DFT results

* Ga₂S₅ (C2/m): rev-vdW-DF2 density ρ 3.33 g cm⁻³, energy relative to competing phases 114 meV per atom
* pyrochlore lanthanum stannate: DFT (r2SCAN) density ρ 6.75 g cm⁻³, energy relative to competing phases -120 meV per atom, cohesive energy (E_coh) 5.93 eV atom⁻¹
* Cu₂CdSiTe₂S₂ (Fmm2): DFT (r2SCAN) density ρ 5.23 g cm⁻³, energy relative to competing phases 77 meV per atom, cohesive energy (E_coh) 3.38 eV atom⁻¹
* Cu₃AsS₄ (Pmn2₁): DFT (r2SCAN) density ρ 4.52 g cm⁻³, energy relative to competing phases 24 meV per atom, cohesive energy (E_coh) 3.58 eV atom⁻¹; vs lab value: density 4.463 g/cm³ (enargite, 299 K)
* sodium phosphanide (NaPH₂) (C2/c): r²SCAN+rVV10 density ρ 1.59 g cm⁻³, energy relative to competing phases -15 meV per atom, cohesive energy (E_coh) 2.61 eV atom⁻¹
* Sc4BS3 (R-3m): DFT (r2SCAN) density ρ 3.47 g cm⁻³, energy relative to competing phases 131 meV per atom, cohesive energy (E_coh) 5.57 eV atom⁻¹, electronic density of states at the Fermi level N(EF) 0.46 per eV per atom
* WMo8 (I4/mmm): DFT (r2SCAN) density ρ 11.20 g cm⁻³, energy relative to competing phases 5 meV per atom, cohesive energy (E_coh) 5.89 eV atom⁻¹, electronic density of states at the Fermi level N(EF) 0.56 per eV per atom
* Tb2CoGa8 (P4/mmm): DFT (r2SCAN) density ρ 7.96 g cm⁻³, energy relative to competing phases 18 meV per atom, electronic density of states at the Fermi level N(EF) 0.32 per eV per atom
* InSe₃ (P1): r²SCAN+rVV10 density ρ 5.04 g cm⁻³, energy relative to competing phases 62 meV per atom, cohesive energy (E_coh) 3.03 eV atom⁻¹
* anti-K2NiF4-type Ca₄Bi₂O: DFT (r2SCAN) density ρ 5.34 g cm⁻³, energy relative to competing phases -59 meV per atom, cohesive energy (E_coh) 3.98 eV atom⁻¹
* Pt₂InTe₃ (P-3m1): DFT (r2SCAN) density ρ 9.59 g cm⁻³, energy relative to competing phases -9 meV per atom, cohesive energy (E_coh) 3.92 eV atom⁻¹, electronic density of states at the Fermi level N(EF) 0.24 per eV per atom
* Na2Ba (P6/mmm): DFT (r2SCAN) density ρ 2.07 g cm⁻³, cohesive energy (E_coh) 1.38 eV atom⁻¹
* thulium orthoborate (TmBO₃) (Ama2): DFT (r2SCAN) density ρ 6.69 g cm⁻³, energy relative to competing phases 95 meV per atom
* cristobalite-type boron arsenate (I-4): r²SCAN+rVV10 density ρ 3.71 g cm⁻³, energy relative to competing phases -44 meV per atom, cohesive energy (E_coh) 5.28 eV atom⁻¹; vs lab value: density 3.64 g/cm³ (tetragonal, 298 K)
* NaBaNb₂O₆ (P4/mmm): DFT (r2SCAN) density ρ 5.61 g cm⁻³, energy relative to competing phases 0 meV per atom, cohesive energy (E_coh) 6.23 eV atom⁻¹, electronic density of states at the Fermi level N(EF) 0.18 per eV per atom
* Ag₂SiSe₃ (P2₁/c): DFT (r2SCAN) density ρ 5.46 g cm⁻³, energy relative to competing phases 18 meV per atom, cohesive energy (E_coh) 3.33 eV atom⁻¹
* Zn2Fe3CrO8 (R-3m): r²SCAN+U density ρ 5.33 g cm⁻³, energy relative to competing phases 0 meV per atom
* Sr₂FeAl₃O₈ (P2₁): r²SCAN+U density ρ 3.71 g cm⁻³, energy relative to competing phases 22 meV per atom
* In₃GaAs₄ (P-43m): r²SCAN+rVV10 density ρ 5.16 g cm⁻³, energy relative to competing phases 288 meV per atom, cohesive energy (E_coh) 2.99 eV atom⁻¹, electronic density of states at the Fermi level N(EF) 0.04 per eV per atom
* InAlO₂ (Ima2): r²SCAN+rVV10 density ρ 5.16 g cm⁻³, energy relative to competing phases 217 meV per atom, cohesive energy (E_coh) 5.31 eV atom⁻¹
* IrV₃O₉ (C2/c): DFT (r2SCAN) density ρ 4.07 g cm⁻³, energy relative to competing phases 3 meV per atom, cohesive energy (E_coh) 5.76 eV atom⁻¹
* InGeS (R-3m): vdW-DF3-opt2 density ρ 4.74 g cm⁻³, energy relative to competing phases 23 meV per atom, electronic density of states at the Fermi level N(EF) 0.00 per eV per atom
* Ba₂NiRuO₆ (P-3m1): DFT (r2SCAN) density ρ 6.74 g cm⁻³, energy relative to competing phases 38 meV per atom, cohesive energy (E_coh) 5.22 eV atom⁻¹, electronic density of states at the Fermi level N(EF) 0.27 per eV per atom
* La₃CoZn (C2/m): DFT (r2SCAN) density ρ 6.73 g cm⁻³, energy relative to competing phases 57 meV per atom, cohesive energy (E_coh) 3.71 eV atom⁻¹, electronic density of states at the Fermi level N(EF) 0.68 per eV per atom
* HfZr₃O₈ (P1): DFT (r2SCAN) density ρ 7.09 g cm⁻³, energy relative to competing phases 18 meV per atom, cohesive energy (E_coh) 7.59 eV atom⁻¹
* Sc₆Mg₂N (Fm-3m): DFT (PBEsol) density ρ 2.98 g cm⁻³, energy relative to competing phases 25 meV per atom, electronic density of states at the Fermi level N(EF) 0.90 per eV per atom
* Bi₁₇W₃O₃₄ (P1): r²SCAN+U+rVV10 density ρ 9.07 g cm⁻³, energy relative to competing phases 57 meV per atom
* BaYCuS₃ (Cmcm): DFT (r2SCAN) density ρ 4.61 g cm⁻³, energy relative to competing phases -59 meV per atom, cohesive energy (E_coh) 5.14 eV atom⁻¹
* CrTiVTe4 (Cm): DFT (r2SCAN) density ρ 6.19 g cm⁻³, energy relative to competing phases 22 meV per atom, cohesive energy (E_coh) 3.77 eV atom⁻¹
* Rb₃Au₄ (Cmcm): r²SCAN+rVV10 density ρ 8.16 g cm⁻³, energy relative to competing phases 20 meV per atom, cohesive energy (E_coh) 2.77 eV atom⁻¹, electronic density of states at the Fermi level N(EF) 0.22 per eV per atom
* Fe13Zn3 (Amm2): DFT (r2SCAN) density ρ 7.95 g cm⁻³, energy relative to competing phases 26 meV per atom, cohesive energy (E_coh) 4.04 eV atom⁻¹, electronic density of states at the Fermi level N(EF) 0.60 per eV per atom
* La₂Y₂Rh₃ (I2₁3): DFT (r2SCAN) density ρ 7.46 g cm⁻³, energy relative to competing phases 10 meV per atom, cohesive energy (E_coh) 5.39 eV atom⁻¹, electronic density of states at the Fermi level N(EF) 0.55 per eV per atom